Calculated properties

r²SCAN gives MnSc2Se2S2 (space group Cm, No. 8) a percent change in lattice parameter a per 1% change in volume of 0.44, a relative change in lattice constant b (%) for a volume expansion of 1% of 0.31 and a percent c-axis strain at 1% volumetric strain of 0.30.
r²SCAN predicts that BaGa4O7 (space group P63/m, No. 176) has a percent change in lattice parameter a per 1% change in volume of 0.33 and a percent c-axis strain at 1% volumetric strain of 0.35.
r²SCAN gives magnesium dimolybdate (space group P21/c, No. 14) a percent change in lattice parameter a per 1% change in volume of 0.11, a relative change in lattice constant b (%) for a volume expansion of 1% of 0.18 and a percent c-axis strain at 1% volumetric strain of 0.64.
r²SCAN gives NdCuW2O8 (space group P-1, No. 2) a percent change in lattice parameter a per 1% change in volume of 0.29, a relative change in lattice constant b (%) for a volume expansion of 1% of -0.02 and a percent c-axis strain at 1% volumetric strain of 0.59.
r²SCAN gives Mg30CdZnO32 (space group P4/mmm) a percent change in lattice parameter a per 1% change in volume of 0.33 and a percent c-axis strain at 1% volumetric strain of 0.34.
r²SCAN+rVV10 gives AgAlSiTe4 (space group I-4, No. 82) a percent change in lattice parameter a per 1% change in volume of 0.38 and a percent c-axis strain at 1% volumetric strain of 0.24.
r²SCAN gives Zn2TaN3 (space group Cmc21) a percent change in lattice parameter a per 1% change in volume of 0.39, a relative change in lattice constant b (%) for a volume expansion of 1% of 0.32 and a percent c-axis strain at 1% volumetric strain of 0.29.
r²SCAN gives ordered In1.75Ga0.25O3 (space group C2/c, No. 15) a percent change in lattice parameter a per 1% change in volume of 0.32, a relative change in lattice constant b (%) for a volume expansion of 1% of 0.33 and a percent c-axis strain at 1% volumetric strain of 0.34.
r²SCAN predicts that strontium titanium oxide (space group Imma, No. 74) has a percent change in lattice parameter a per 1% change in volume of 0.34, a relative change in lattice constant b (%) for a volume expansion of 1% of 0.36 and a percent c-axis strain at 1% volumetric strain of 0.30.
r²SCAN predicts that CsPd2F5 (space group Imma, No. 74) has a percent change in lattice parameter a per 1% change in volume of 0.63, a relative change in lattice constant b (%) for a volume expansion of 1% of 0.06 and a percent c-axis strain at 1% volumetric strain of 0.31.
r²SCAN gives Ti3B2 (space group P4/mbm, No. 127) a percent change in lattice parameter a per 1% change in volume of 0.30 and a percent c-axis strain at 1% volumetric strain of 0.40.
r²SCAN gives gadolinium molybdate (space group P-421m, No. 113) a percent change in lattice parameter a per 1% change in volume of 0.32 and a percent c-axis strain at 1% volumetric strain of 0.36.
r²SCAN predicts that Sc3CoC4 (space group Immm, No. 71) has a percent change in lattice parameter a per 1% change in volume of 0.35, a relative change in lattice constant b (%) for a volume expansion of 1% of 0.31 and a percent c-axis strain at 1% volumetric strain of 0.34.
r²SCAN predicts that EuCuP (space group P63/mmc, No. 194) has a percent change in lattice parameter a per 1% change in volume of 0.26 and a percent c-axis strain at 1% volumetric strain of 0.47.
r²SCAN+rVV10 gives K6Na3AlSb4 (space group P63/mmc) a percent change in lattice parameter a per 1% change in volume of 0.33 and a percent c-axis strain at 1% volumetric strain of 0.34.
r²SCAN gives ThRu2Si2 (space group I4/mmm) a percent change in lattice parameter a per 1% change in volume of 0.27 and a percent c-axis strain at 1% volumetric strain of 0.45.
r²SCAN gives ScIn3S6 (space group R3, No. 146) a percent change in lattice parameter a per 1% change in volume of 0.30 and a percent c-axis strain at 1% volumetric strain of 0.40.
r²SCAN+rVV10 gives cristobalite-like germanium diselenide (space group I-42d, No. 122) a percent change in lattice parameter a per 1% change in volume of 0.66 and a percent c-axis strain at 1% volumetric strain of -0.32.
r²SCAN predicts that BaSr2F6 (space group I4/mmm, No. 139) has a percent change in lattice parameter a per 1% change in volume of 0.35 and a percent c-axis strain at 1% volumetric strain of 0.30.
r²SCAN+U gives Mn2VSbO6 (space group P21/c, No. 14) a percent change in lattice parameter a per 1% change in volume of 0.33, a relative change in lattice constant b (%) for a volume expansion of 1% of 0.24 and a percent c-axis strain at 1% volumetric strain of 0.40.
r²SCAN predicts that AgBiIn4S8 (space group R3m, No. 160) has a percent change in lattice parameter a per 1% change in volume of 0.34 and a percent c-axis strain at 1% volumetric strain of 0.32.
r²SCAN predicts that Nd2RhSi3 (space group P6/mmm) has a percent change in lattice parameter a per 1% change in volume of 0.24 and a percent c-axis strain at 1% volumetric strain of 0.51.
r²SCAN+U predicts that Ba2CrO4 (space group Pnma, No. 62) has a percent change in lattice parameter a per 1% change in volume of 0.18, a relative change in lattice constant b (%) for a volume expansion of 1% of 0.38 and a percent c-axis strain at 1% volumetric strain of 0.45.
r²SCAN+rVV10 predicts that Ag2GaAlTe4 (space group I-4, No. 82) has a percent change in lattice parameter a per 1% change in volume of 0.31 and a percent c-axis strain at 1% volumetric strain of 0.37.
r²SCAN+U predicts that La4NiO8 (space group Cmmm, No. 65) has a percent change in lattice parameter a per 1% change in volume of 0.32, a relative change in lattice constant b (%) for a volume expansion of 1% of 0.31 and a percent c-axis strain at 1% volumetric strain of 0.36.
r²SCAN gives HfCoAs (space group Pnma, No. 62) a percent change in lattice parameter a per 1% change in volume of 0.36, a relative change in lattice constant b (%) for a volume expansion of 1% of 0.31 and a percent c-axis strain at 1% volumetric strain of 0.32.
r²SCAN predicts that Zr4GaC2 (space group Cmcm, No. 63) has a percent change in lattice parameter a per 1% change in volume of 0.30, a relative change in lattice constant b (%) for a volume expansion of 1% of 0.32 and a percent c-axis strain at 1% volumetric strain of 0.37.
r²SCAN predicts that AgZn2AlS4 (space group I-42m, No. 121) has a percent change in lattice parameter a per 1% change in volume of 0.33 and a percent c-axis strain at 1% volumetric strain of 0.33.
r²SCAN gives Sr2Hf7O16 (space group R-3, No. 148) a percent change in lattice parameter a per 1% change in volume of 0.34 and a percent c-axis strain at 1% volumetric strain of 0.32.
r²SCAN+rVV10 predicts that Cs3Bi2 (space group C2/c, No. 15) has a percent change in lattice parameter a per 1% change in volume of 0.36, a relative change in lattice constant b (%) for a volume expansion of 1% of 0.36 and a percent c-axis strain at 1% volumetric strain of 0.32.
r²SCAN predicts that tetragonal Mo5Si3 (space group I4/mcm) has a percent change in lattice parameter a per 1% change in volume of 0.31 and a percent c-axis strain at 1% volumetric strain of 0.38.
r²SCAN predicts that WRu3 (space group Pmmn, No. 59) has a percent change in lattice parameter a per 1% change in volume of 0.30, a relative change in lattice constant b (%) for a volume expansion of 1% of 0.35 and a percent c-axis strain at 1% volumetric strain of 0.35.